DFT results

trigonal SnTi2O6 (P-31m, trigonal) by G0W0 from r²SCAN, with spin-orbit coupling where it matters, at 300 K → DOS mass of electrons mde from G0W0 quasiparticle bands 1.28 m0